* face-centered cubic titanium: PW91 (remark: doubtful: it includes the strain energy of another functional's geometry) E − E(P6/mmm) 64.63 meV atom⁻¹